Computed values

We ran the Wannier-Mott model (on r2SCAN's masses and permittivity) on CuScS₂ (space group P3m1, #156) and found that its exciton binding energy in the hydrogenic Wannier model is 0.066 eV and its exciton radius in the hydrogenic Wannier-Mott model is 11.6 angstrom.

When zinc indium telluride (space group I-42m, #121) is calculated with the Wannier-Mott model (on r2SCAN's masses and permittivity), the exciton binding energy in the hydrogenic Wannier model is 0.015 eV and the exciton radius in the hydrogenic Wannier-Mott model is 55.3 angstrom.

When CuAuAl₂Te₄ (space group I-42m, #121) is calculated with the Wannier-Mott model (on r2SCAN's masses and permittivity), the exciton binding energy in the hydrogenic Wannier model is 0.012 eV and the exciton radius in the hydrogenic Wannier-Mott model is 66.3 angstrom.

When Cs₂CuCl₇ (space group I4/mmm, #139) is calculated with the Wannier-Mott model (on r2SCAN's masses and permittivity), the exciton binding energy in the hydrogenic Wannier model is 0.197 eV and the exciton radius in the hydrogenic Wannier-Mott model is 7.1 angstrom.

When Cs2HfSe3 (space group Cmcm) is calculated with the Wannier-Mott model (on r2SCAN's masses and permittivity), the exciton binding energy in the hydrogenic Wannier model is 0.221 eV and the exciton radius in the hydrogenic Wannier-Mott model is 7.4 angstrom.

When orthorhombic lithium magnesium nitride is calculated with the Wannier-Mott model (on r2SCAN's masses and permittivity), the exciton binding energy in the hydrogenic Wannier model is 0.152 eV and the exciton radius in the hydrogenic Wannier-Mott model is 10.4 angstrom.

When CsLuMgS3 (space group Cmcm) is calculated with the Wannier-Mott model (on r2SCAN's masses and permittivity), the exciton binding energy in the hydrogenic Wannier model is 0.312 eV and the exciton radius in the hydrogenic Wannier-Mott model is 5.4 angstrom.